Relaxed structures from a DFT study of the gas-phase protolysis WH2Cp2 + (CH3)2NNH2 → WH(CH3N(CH3)NH)Cp2 + H2

They can include metastable forms and fragments. Learned potentials proposed many of the starting structures.

A free molecule (12 C, 18 H, 2 N and 1 W atoms, singlet), relaxed in ωB97X-D3(BJ):
33
pbc="F F F"
W -0.82 -0.37 -0.168
C 2.101 2.066 0.616
H 1.246 2.201 1.291
H 2.084 2.878 -0.144
H 3.023 2.168 1.212
N 2.045 0.743 0.014
C 3.233 0.501 -0.786
H 4.137 0.6 -0.166
H 3.317 1.215 -1.638
H 3.204 -0.514 -1.207
N 0.887 0.567 -0.776
H 0.99 1.011 -1.683
C -0.326 -2.42 -1.213
H -0.277 -2.521 -2.295
C 0.763 -2.149 -0.364
H 1.777 -1.942 -0.69
C 0.306 -2.029 0.973
H 0.928 -1.853 1.847
C -1.109 -2.307 0.943
H -1.747 -2.402 1.817
C -1.514 -2.521 -0.411
H -2.502 -2.808 -0.764
C -1.308 1.156 1.5
H -0.696 1.342 2.38
C -2.363 0.177 1.372
H -2.694 -0.494 2.16
C -2.97 0.319 0.086
H -3.823 -0.233 -0.303
C -2.313 1.415 -0.564
H -2.527 1.785 -1.564
C -1.332 1.925 0.308
H -0.626 2.71 0.05
H -1.093 -0.215 -1.833
